{"formula": "tetragonal Ba₄SbSe₂Br", "sg": "I4/mmm, #139", "case": "S at the Se position (S_Se), 1/8 substitution", "xc": "r2SCAN", "lattice constant a [Å]": 6.781, "cell length c [Å]": 13.61, "⟨dNN⟩ (dopant site, 6-fold coordination) [Å]": 3.345, "change in average atomic volume [%]": -0.554}
{"formula": "Pt2SSe3", "sg": "Pm", "case": "sheet, 1 layer", "xc": "r2SCAN+D3(BJ)", "calculated band-gap energy [eV]": 1.57}
{"formula": "monoclinic Mg₃ZnO₄", "sg": "Pm, #6", "xc": "HSE06", "remark": "doubtful: it includes the strain energy of another functional's geometry", "energy of mixing ΔE_mix (reference states: ZnO and MgO, both in space group R3m) [meV atom⁻¹]": -7.462}
{"formula": "rhombohedral SrSnS₃", "sg": "R3̄, #148", "xc": "MACE-MPA-0+D3(BJ) (machine-learned potential)", "single-crystal elastic constant C44 [GPa]": 17.12, "Poisson's ratio (Hill)": 0.357, "longitudinal wave velocity of the polycrystalline aggregate [km/s]": 4.474, "polycrystalline transverse sound velocity [km/s]": 2.107, "elastic Debye temperature θD [K]": 240.2}
{"formula": "akimotoite (magnesium metasilicate)", "case": "Be at the Si position (Be_Si), 1/14 substitution", "xc": "r2SCAN+D3(BJ)", "remark": "doubtful: it includes the strain energy of another functional's geometry", "substitution energy [eV]": 6.25}
{"formula": "orthorhombic SrV₃O₇", "sg": "Pmmn, #59", "case": "Cl at the O position (Cl_O) (2-fold site), 7.14% Cl-doped", "xc": "r2SCAN+rVV10", "remark": "doubtful: it relaxed to a cell whose proportions differ from the given one's by over 8%", "calculated largest spacing between adjacent energy levels near the Fermi level [eV]": 1.039, "calculated occupied-unoccupied gap [eV]": 1.039}
{"formula": "La2YRh4Sb3", "sg": "P-4m2", "case": "neutral Rh-on-Sb antisite (5-fold site), 30-atom cell", "xc": "HSE06", "mean density of states in a window of roughly ±0.4 eV centred on EF [states/eV per atom]": 0.481}
{"formula": "tetragonal Ti₈CoRu₁₁Ir₄Al₈", "sg": "I4mm, #107", "xc": "rMS-RPBEl", "mean density of states in a window of roughly ±0.4 eV centred on EF [states/eV per atom]": 0.275}
{"formula": "orthorhombic silicon diselenide", "case": "In at the Si position (In_Si), 1/16 substitution", "xc": "r2SCAN+D3(BJ)", "lattice constant a [Å]": 5.820, "unit-cell parameter b [Å]": 9.883, "cell length c [Å]": 5.897, "⟨dNN⟩ (dopant site, 4-fold coordination) [Å]": 2.578, "change in average atomic volume [%]": 0.790}
{"formula": "Ta2MoCo", "sg": "P4/mmm", "xc": "PBEsol", "mean density of states in a window of roughly ±0.2 eV centred on EF [states/eV per atom]": 0.802, "mean Fermi velocity ⟨vF⟩ [10⁵ m/s]": 3.416, "Voigt–Reuss–Hill shear modulus [GPa]": 78.90, "E_Hill [GPa]": 213.6, "single-crystal elastic constant C11 [GPa]": 396.0, "single-crystal elastic constant C12 [GPa]": 184.8}
{"formula": "orthorhombic Cr₃Au₅", "sg": "Cmmm, #65", "xc": "r2SCAN", "remark": "not the ground state", "mean density of states in a window of roughly ±0.4 eV centred on EF [states/eV per atom]": 0.568, "spin polarisation near the Fermi level [%]": 43.45, "highest spin moment of any atom [μB]": 4.005}
{"formula": "hexagonal Y₅Ge₃", "sg": "P6₃/mcm, #193", "case": "Cr at the Ge position (Cr_Ge), 1/12 substitution", "xc": "r2SCAN", "mean density of states in a window of roughly ±0.4 eV centred on EF [states/eV per atom]": 0.592, "spin polarisation near the Fermi level [%]": -5.23, "highest spin moment of any atom [μB]": 3.960}
{"formula": "MgIrRhAl", "sg": "F-43m", "case": "(110) surface, 8.5 Å film", "xc": "vdW-DF2", "calculated band-gap energy [eV]": 0.00}
{"formula": "tetragonal HfCo₄As₂ (100) surface", "sg": "P4₂/mnm, #136", "case": "3.5 Å thick film", "xc": "HISS", "total magnetic moment per atom [Bohr magnetons per atom]": 1.12}
{"formula": "tetragonal Rh₂CoAl₄", "sg": "P4/mmm, #123", "xc": "WC", "mean density of states in a window of roughly ±0.4 eV centred on EF [states/eV per atom]": 0.467}
{"formula": "cubic TaMn₂Si", "sg": "Fm3̄m, #225", "case": "Ga at the Si position (Ga_Si), 1/8 substitution", "xc": "PET-OMat-S (machine-learned potential)", "substitution energy [eV]": 0.89}